Computed values

compound; space group; case; method; remark; net spin moment [μ_B/atom]
VFe4; I4/mmm; -; rVV10; doubtful; 1.5
Ti3Co2Cu; P4/mmm; +3% equibiaxial strain in (001); r2SCAN meta-GGA; doubtful; 0.2